Simulation summary

loss of one H atom from adsorbed CH3 to the Mo(321) surface, leaving CH2* and H* by optB88-vdW//rev-vdW-DF2 (remark: not checked against measurements) → energy change of the surface reaction, each species adsorbed on its own -0.02 eV
reaction Ti(N(CH3)2)4* → Ti(CH3NCH2)(N(CH3)2)3* + H* on Si-terminated C54-TiSi2(111) by rev-vdW-DF2 (remark: this method puts whole depositions too far uphill) → energy change of the surface reaction, each species adsorbed on its own 0.30 eV
CH3C(CH3)NH* → CH3C(CH3)N* + H* on the Si-terminated Mo3Si(110) surface by RPBE//rev-vdW-DF2 (remark: not checked against measurements) → energy change of the surface reaction, each species adsorbed on its own -0.12 eV
the reaction CH3C(CH2)CHC(CH3)CH2O* → dmpd* + O* on Ru(10-11), dmpd: 2,4-dimethylpentadienyl by r2SCAN+rVV10//rev-vdW-DF2 (remark: not checked against measurements) → energy change of the surface reaction, each species adsorbed on its own -1.23 eV
a-SiCN:H with 39 at.% H (modeled as Si36N22C28H54), reaction Si-N + HBr → Si-Br + H-N of one molecule with one Si-N bond, at one 1.76 Å bond picked for a low transition state, with the attacked Si bonded to 1 H, 1 N and 2 C, and the leaving N to 3 Si at angles of 112° and 128° to the bond by PBE0-D3(BJ) on r2SCAN+rVV10 geometries (remark: the same calculation in r2SCAN+rVV10 missed its lab check on reaction energies; the glass is a bond-switching model) → E(product) − E(empty glass) − E(free molecule) -0.27 eV
otherwise H-covered Si(001)-(2×1) with SB steps (rebonded), reaction SiCl2(g) → SiCl2* (addition to dangling bonds; the Si atom bridges the two sites) at two neighbouring rebonded atoms at a step's foot (bare Si and bare Si), 4.73 nm² cell by ωB97M-V//r2SCAN+rVV10 (remark: not checked against measurements) → energy of the product relative to the separated reactants -3.25 eV
loss of one H atom from adsorbed CH3NCH to the Rh(111) surface, leaving CH3NC* and H* by RPBE//rev-vdW-DF2 (remark: not checked against measurements) → energy change of the surface reaction, each species adsorbed on its own -0.21 eV
amorphous SiO2 with 4.1 F per nm², reaction HfCl4 → HfCl3* + Cl* (opening one of the surface's Si-O bonds), 1.45 nm² cell by r2SCAN+rVV10 (remark: not checked against measurements; one patch of a glass that a learned potential made; the slab has a lower form) → ΔE, separated reactants → adsorbed products -0.57 eV
clean TiN(100) surface, reaction [C5H7O2]* + WF6 → F* + [C5H7O2]WF5* at a full inhibitor layer of acetylacetone (enol) (bound by Hacac → C5H7O2* + ½ H2; 3.4 per nm²), less one molecule per cell,, 1.78 nm² cell by rev-vdW-DF2//r2SCAN+rVV10 (remark: not checked against measurements; other bonds change too) → ΔE, separated reactants → adsorbed products -2.52 eV
the reaction WOF4* → WF4* + O* on W(110) by optB88-vdW//rev-vdW-DF2 (remark: this method puts whole depositions too far uphill) → energy change of the surface reaction, each species adsorbed on its own -0.94 eV
C2H2* → CHC* + H* on the Al-terminated Al3Ta(110) surface by optB88-vdW//rev-vdW-DF2 (remark: not checked against measurements) → energy change of the surface reaction, each species adsorbed on its own 0.59 eV
bare amorphous HfO2 surface, reaction MoOCl4 → MoOCl3* + Cl*, 1.19 nm² cell by r2SCAN+rVV10 (remark: not checked against measurements; one patch of a glass that a learned potential made; other bonds change too) → ΔE, separated reactants → adsorbed products -3.52 eV
Al(N(CH3)2)3* + RhCl3* → Al(N(CH3)2)3Cl* + RhCl2* on the Al/Rh-terminated RhAl(110) surface by RPBE//rev-vdW-DF2 (remark: this method puts whole depositions too far uphill) → energy change of the surface reaction, each species adsorbed on its own -0.34 eV
reaction Me-amd* → CH3NC(CH3)NCH2* + H* on Ir(111), Me-amd: N,N'-dimethylacetamidinate by r2SCAN+rVV10//rev-vdW-DF2 (remark: not checked against measurements) → energy change of the surface reaction, each species adsorbed on its own -0.44 eV
I* + Si2H6* → HI* + SiH3SiH2* on Si-terminated tetragonal MoSi2(112) by r2SCAN+rVV10//rev-vdW-DF2 (remark: not checked against measurements) → energy change of the surface reaction, each species adsorbed on its own 0.66 eV
a-Al2O3 with an OH site density of 7.2 sites/nm², reaction Mo(CO)6 → Mo(CO)5* + CO at a full inhibitor layer of hexafluoroacetylacetone (enol) (bound by Hhfac + OH* → C5HO2F6* + H2O; 2.7 per nm²), less one molecule per cell,, 1.11 nm² cell by ωB97M-V//r2SCAN+rVV10 (remark: not checked against measurements; one patch of a glass that a learned potential made; the slab has a lower form) → ΔE, separated reactants → adsorbed products 0.76 eV, reaction energy from the separated reactants to the separated products 0.66 eV
TaCl* + H* → Ta* + HCl* step on the Si-terminated (10-12) facet of TaSi2 by r2SCAN+rVV10//rev-vdW-DF2 (remark: this method puts whole depositions too far uphill) → energy change of the surface reaction, each species adsorbed on its own 2.98 eV
the reaction Si(CH3)(N(C(CH3)(NCH(CH3)2))(CH(CH3)2))* → SiN(C(CH3)(NCH(CH3)2))(CH(CH3)2)* + CH3* on Cu(111) by RPBE//rev-vdW-DF2 (remark: not checked against measurements) → energy change of the surface reaction, each species adsorbed on its own 0.54 eV
otherwise clean silicon (001) surface with 2×1 periodicity and a single carbon atom immediately below the reaction site, reaction Cl* + H* → HCl(g) (recombinative desorption) at the two atoms of one dimer (Si-Cl and Si-H), 2.36 nm² cell by r2SCAN+rVV10 (remark: not checked against measurements) → energy change of reaction, final state = separated products 3.12 eV